Cobalt-site antimony in FeCo2Ga in Fm-3m, cubic (site fraction 1/16) was studied in r2SCAN, where its substitution energy equals 2.82 eV. Within BEEF-vdW, platinum-site lead in Cu3Au-type PtCu3 (site fraction 1/8) (remark: doubtful: it includes the strain energy of another functional's geometry) is found to have a substitution energy of 1.27 eV. Within PET-MAD-S 1.6 (machine-learned potential), sulfur-site selenium in HfZrCS in P-3m1, trigonal (site fraction 1/8) is found to have a substitution energy of 0.84 eV. Si substituting for Al in Co2AlGe in Fm-3m (1 in 8) was studied in HSE06 (remark: doubtful: it includes the strain energy of another functional's geometry), where its substitution energy equals 0.39 eV. Within HSE06, P substituting for C (next to 6 Zr) in Hf3Zr3C2N4 in P3m1 (1 in 6) is found to have a substitution energy of 1.16 eV. Within r²SCAN+rVV10, silver-site magnesium in AgNiTe2 in R-3m, rhombohedral (site fraction 1/7) is found to have a substitution energy of -1.03 eV. Within MACE-MPA-0 (machine-learned potential), Pt substituting for Ir in Ir2NiGa in Fm-3m (1 in 16) is found to have a substitution energy of -0.39 eV. Tellurium-site selenium (site 3 of 8) in CdHg7Te8 in Cm, monoclinic (site fraction 1/24) was studied in HSE06 (remark: doubtful: it includes the strain energy of another functional's geometry), where its substitution energy equals 0.01 eV. Within MS0, arsenic-site tellurium in chalcopyrite BeGeAs2 (site fraction 1/20) (remark: doubtful: it includes the strain energy of another functional's geometry) is found to have a substitution energy of 1.40 eV. Within r2SCAN, selenium-site nitrogen in shandite-type Ni3In2Se2 (site fraction 1/8) is found to have a substitution energy of 1.54 eV. Within r2SCAN, boron-site gallium (9-fold site) in ZrNbB2 in C2, monoclinic (site fraction 1/14) is found to have a substitution energy of 1.76 eV. Within HSE06, iodine-site sulfur (site 2 of 2) in EuLaI4 in C2/c, monoclinic (site fraction 1/16) (remark: doubtful: it includes the strain energy of another functional's geometry) is found to have a substitution energy of -1.21 eV. Within HSE06, B substituting for Cu in T′-La2CuO4 in I4/mmm (1 in 5) (remark: doubtful: it includes the strain energy of another functional's geometry) is found to have a substitution energy of -4.85 eV. Within HSE06, tin-site zinc in SrSn2 in P-3m1, trigonal (site fraction 1/18) (remark: doubtful) is found to have a substitution energy of 0.30 eV. Within r²SCAN+SOC, gold-site gallium (site 2 of 3) in Sr2Au4InSn3 in C222, orthorhombic (site fraction 1/12) (remark: doubtful: it includes the strain energy of another functional's geometry) is found to have a substitution energy of 0.26 eV. Within r²SCAN+SOC, Ga substituting for As in BaTaRuAs2 in I-4m2 (1 in 10) (remark: doubtful: it includes the strain energy of another functional's geometry) is found to have a substitution energy of 1.40 eV.